First-principles data

When cyclo[C(CH3)CH2CH2CH2CHCH] adsorbed on Mo(110) is calculated with RPBE//rev-vdW-DF2 (remark: the same calculation in rev-vdW-DF2 missed its lab check), the E_f (vs. CH4(g), H2(g)) is 7.05 eV.

When interstitial Cl in amorphous In-Zn oxide (In:Zn = 1:5) (at a site where it rests at charge -1 as a chloride ion, with Cl bonded to Zn at 2.55 Å, In at 2.55 Å, Zn at 2.77 Å, Zn at 2.81 Å, Fermi level at the conduction band minimum, against ½Cl2) is calculated with r2SCAN (remark: a learned potential made the glass; not checked against measurements; one site in one model; includes a lasting rearrangement of the glass), the ΔEf (charge -1) is -0.97 eV.

We ran r2SCAN+rVV10//rev-vdW-DF2 on Ti(CH3CH(CH3)O)3(NH3) adsorbed on N/Ti-terminated TiN(100) (remark: the same calculation in rev-vdW-DF2 missed its lab check) and found that its reaction energy of formation from solid titanium and the gases CH4, H2O, NH3 and H2 is -0.08 eV.

When the cyclic adsorbate cyclo[CCHCH(O)CHCHCH] on a Rh(211) slab is calculated with optB88-vdW//rev-vdW-DF2 (remark: the same calculation in rev-vdW-DF2 missed its lab check), the formation energy (gas-phase references: H2O, CH4, H2) is 6.04 eV.

When Al(CH3CH(CH2)CH3)Cp adsorbed on Al-terminated θ-CuAl2(001) is calculated with RPBE//rev-vdW-DF2 (remark: the same calculation in rev-vdW-DF2 missed its lab check; a bond is so stretched that an adsorbate may be little more than its pieces), the ΔEf (vs. Al(s), CH4(g), H2(g)) is 9.81 eV.

We ran DD-PBE0 on the N2 interstitial in amorphous In-Ga oxide with a cation ratio of In:Ga = 3:1 (at a void-edge site hosting molecular N2 at q = 0, neither N coordinated to a metal, EF = EC, N2 gas reference) (remark: a learned potential made the glass; not checked against measurements; without dispersion; one site in one model) and found that its ΔEf (charge 0) is 1.90 eV.

When N on O's site in amorphous InGaZnO4 (at an O site originally bonded to Ga at 2.02 Å, In at 2.11 Å, In at 2.16 Å, In at 2.29 Å, Fermi level at the conduction band minimum, against ½N2 and ½O2) is calculated with r2SCAN (remark: a learned potential made the glass; not checked against measurements, and a related check on crystals missed; a single hole may be bound too weakly; one site in one model), the ΔEf (charge 0) is 5.04 eV.

When AlH(N(CH3)3) adsorbed at the Al/Ni-terminated (110) face of NiAl is calculated with rev-vdW-DF2 (remark: this method missed its lab check), the ΔEf [Al(s), CH4(g), NH3(g), H2(g) reference] is 1.13 eV.

We ran r2SCAN on Cl on O's site in amorphous Ga-Zn oxide (Ga:Zn = 1:2) (at an O site originally bonded to Zn at 1.90 Å, Zn at 1.92 Å, Zn at 1.95 Å, Zn at 2.04 Å, Fermi level at the conduction band minimum, against ½Cl2 and ½O2) (remark: a learned potential made the glass; not checked against measurements; one site in one model) and found that its ΔEf (charge -1) is 2.57 eV.

We ran rev-vdW-DF2 on Mo(HBr)N adsorbed on the Mo/N-terminated (001) surface of β-Mo2N (remark: this method missed its lab check) and found that its ΔEf [Mo(s), HBr(g), NH3(g), H2(g) reference] is 0.55 eV.

When an interface-adjacent H interstitial in the Al2O3/GaN(0001) heterostructure (4.6 Å into the amorphous Al2O3 from interface 2, the N face, (000-1), of GaN against Al2O3, bonded to 1 O at charge +1, bonded to 1 Al at charge -1, Fermi level at the VBM of GaN, against H2 molecules) is calculated with r2SCAN (remark: one site in one model; its depth differs with its charge; not checked against measurements), the ΔEf, charge state +1 is -1.46 eV.

When Co(iPr-amd) adsorbed on Co(0001) (iPr-amd: N,N'-diisopropylacetamidinate) is calculated with rev-vdW-DF2 (remark: this method missed its lab check), the ΔEf [Co(s), CH4(g), NH3(g), H2(g) reference] is 6.31 eV.

When adsorbed ScBr on Al3Sc(111) (mixed Al/Sc termination, N precoverage 12.1 nm⁻²) (A = 1.16 nm²) is calculated with RPBE//rev-vdW-DF2 (remark: the same calculation in rev-vdW-DF2 missed its lab check on clean surfaces; the surface itself rearranges; the layer rearranges into a higher form than its reference, and a lower one may exist; the layer has a lower arrangement that the search missed; may include a further rebuilding of the surface), the ΔEf (vs. Sc(s), HBr(g), H2(g)) is -4.53 eV and the change in adsorption energy relative to the clean surface (positive = weaker binding) is -2.50 eV.

When SiI2CH2CHCH2 adsorbed on Ni-terminated δ-Ni2Si(100) (axes b < a < c) is calculated with rev-vdW-DF2 (remark: this method missed its lab check), the reaction energy of formation from gaseous CH4, SiH4, HI and H2 is -1.96 eV.

When Me-amd adsorbed on Al/Rh-terminated RhAl(110) (Me-amd: N,N'-dimethylacetamidinate) is calculated with RPBE//rev-vdW-DF2 (remark: the same calculation in rev-vdW-DF2 missed its lab check), the formation energy (gas-phase references: CH4, NH3, H2) is 5.15 eV.

When adsorbed SiBrI on Si-terminated C54-TiSi2(111) is calculated with RPBE//rev-vdW-DF2 (remark: the same calculation in rev-vdW-DF2 missed its lab check; some starts fell apart, so it may be short-lived), the reaction energy of formation from gaseous HBr, SiH4, HI and H2 is -1.39 eV.

We ran r2SCAN on the O-site F dopant in amorphous InGaZnO (In/Ga/Zn = 2/1/3) (O site with d(O–Ga) = 1.78 Å and d(O–Zn) = 1.88, 1.97 Å in the defect-free cell, εF at CBM, μ = ½E(F2) and ½E(O2)) (remark: a learned potential made the glass; not checked against measurements; one site in one model; in a larger cell the conduction band may take its electrons) and found that its ΔEf (charge -1) is 0.52 eV.

When O interstitial in amorphous In-Ga-Zn-O (In:Ga:Zn = 3:2:1) (peroxide site, bond lengths at q = 0: O–In 2.10 and 2.12 Å on one end, O–Zn 2.18 Å and O–In 2.21 Å on the other, EF = EC, μ_O = ½E(O2)) is calculated with r2SCAN (remark: a learned potential made the glass; not checked against measurements, and a related check on crystals missed; one site in one model), the ΔEf (charge 0) is 0.75 eV and the ΔEf (charge -2) is -0.78 eV.

When Ru(Me-amd)2(CO) adsorbed on Ru/Si-terminated CsCl-type RuSi(110) (Me-amd: N,N'-dimethylacetamidinate) is calculated with rev-vdW-DF2 (remark: this method missed its lab check), the reaction energy of formation from solid ruthenium and the gases CH4, NH3, H2O and H2 is 8.34 eV.

We ran RPBE on r2SCAN geometries on a neutral missing nitrogen atom in TaN (space group P-6m2) (chemical potentials bounded by the elemental phases or spontaneous vacancy formation, competing compounds not considered) (remark: not checked against measurements; may not be converged with the cell's size) and found that its E_f (Ta-rich) is 2.29 eV and its E_f (N-rich) is 4.18 eV.

When Ru(10-15) with adsorbed HCOO is calculated with RPBE//rev-vdW-DF2 (remark: the same calculation in rev-vdW-DF2 missed its lab check), the formation energy (gas-phase references: H2O, CH4, H2) is 0.80 eV.

We ran r2SCAN on the H2 interstitial in amorphous Ga-Zn oxide with a cation ratio of Ga:Zn = 5:1 (avg. of sites next to voids, EC − EF = 0, ref. H2(g)) (remark: a learned potential made the glass; not checked against measurements) and found that its ΔEf of undissociated H2 in the 0 charge state is 0.19 eV.

When SiClN(C(CH3)(NCH3))(CH3) adsorbed on Sc/Si-terminated ScSi(010) (axes c < a < b) is calculated with rev-vdW-DF2 (remark: this method missed its lab check; the program warned about an electronic state; some starts fell apart, so it may be short-lived), the ΔE_form against gas-phase CH4, NH3, SiH4, HCl and H2 is 1.02 eV.

We ran r2SCAN+rVV10//rev-vdW-DF2 on MoBr on Si-terminated tetragonal MoSi2(112) with 7.3 preadsorbed Si atoms/nm² (A = 1.24 nm²) (remark: the same calculation in rev-vdW-DF2 missed its lab check on clean surfaces; the search may have missed a lower arrangement of the layer) and found that its ΔEf (vs. Mo(s), HBr(g), H2(g)) is -1.73 eV and its change in adsorption energy relative to the clean surface (positive = weaker binding) is 0.01 eV.